cubic Na$_{2}$S, (001) biaxial strain, ε = -0.8%
functional: RPBE
calculated band gap: 2.54 eV